Computed values

At the PBE0@PBE level, tetragonal AlTaO4 (I-4m2, tetragonal) (biaxially strained by -3% in the (001) plane) shows a calculated band gap of 4.8 eV.
At the HSE06@PBE level, tetragonal ordered Hf0.2Zr0.8O2 (I4/m, tetragonal) (+1.5% (001) biaxial strain, out-of-plane dimension fixed) shows a calculated band gap of 5.2 eV.
According to HSE06@PBE, hexagonal Ba3PBi (P-6m2, hexagonal) has a calculated band gap of 0.7 eV.
According to PW91, cubic Li3AuO (Pm-3m, cubic) has a calculated band gap of 1.1 eV.